Simulation summary

Compound	Symmetry	Case	Theory	Remark	Energy of formation [eV/atom]
Cu$_3$AsTe$_4$	I-42m, no. 121	-	PET-OMat-S (machine-learned potential)	-	-0.05
MgCdHgTe$_3$	C222$_1$, no. 20	-	r²SCAN+D4	doubtful: it includes the strain energy of another functional's geometry	-0.58
MgCd$_2$Sn$_2$Se$_5$	R3m, no. 160	R3m order with 30% unlike pairs	PBEsol	-	-0.61
AuInGeSe4	I-4	-	GAM	-	-0.25